{"compound": "tetragonal In₄IrRh₃", "space_group": "No. 123", "method": "r2SCAN", "calculated E_gap with SO coupling [eV]": 0.00}
{"compound": "rhombohedral ZrCuNS", "space_group": "No. 166", "method": "r²SCAN + SOC", "energy separation of the spin-split valence bands [meV]": 0.00, "k-linear spin-splitting coefficient of the valence band [eV Å]": 0.00, "conduction band spin-splitting energy [meV]": 0.00, "spin-splitting parameter α of the conduction band [eV Å]": 0.00}